Computed values

r2SCAN+rVV10 on rescaled rev-vdW-DF2 geometries predicts that an interstitial F atom beneath the tetragonal MoSi2(112) surface with Si termination (weakest-bound of 8 F_ads per cell (9.7 nm⁻²) taken to its lowest-energy F_sub site ≤ 2.15 Å deep, the rest remaining F_ads) (remark: the same calculation in rev-vdW-DF2 missed its lab check on pure metals) has an energy with respect to surface-adsorbed F of 5.63 eV.

BEEF-vdW on rescaled rev-vdW-DF2 geometries gives interstitial fluorine just below the scandium-terminated (010) surface of ScSi (axes c < a < b, the most weakly bound atom of an adsorbed layer of 10.3 F atoms/nm² (6 per cell), with the others left on the surface, most stable site 2.15 to 4.3 Å deep) (remark: the same calculation in rev-vdW-DF2 missed its lab check on pure metals) an energy with respect to surface-adsorbed F of 1.25 eV.

BEEF-vdW on rescaled rev-vdW-DF2 geometries gives F absorbed interstitially just beneath the RuAl(110) surface with Al/Ru termination (weakest-bound of 4 F_ads per cell (5.3 nm⁻²) taken to its lowest-energy F_sub site ≤ 2.15 Å deep, the rest remaining F_ads) (remark: the same calculation in rev-vdW-DF2 missed its lab check on pure metals) an energy with respect to surface-adsorbed F of 4.19 eV.

rev-vdW-DF2 predicts that subsurface F interstitial in Ru/Si-terminated RuSi(110) with the CsCl structure (F adlayer at 9.6 at./nm² (7 at./cell), most weakly held atom buried at its energetically preferred site 2.15–4.3 Å down, rest of the layer still on the surface) (remark: this method missed its lab check on pure metals; reference state: metastable, as a structure with another adatom moved lies lower) has an energy with respect to surface-adsorbed F of 3.55 eV.

rev-vdW-DF2 predicts that fluorine interstitial in the subsurface region of Rh(100) (F adlayer at 10.4 at./nm² (6 at./cell), most weakly held atom buried at its energetically preferred site 2.15–4.3 Å down, rest of the layer still on the surface) (remark: this method missed its lab check on pure metals) has an energy with respect to surface-adsorbed F of 4.70 eV.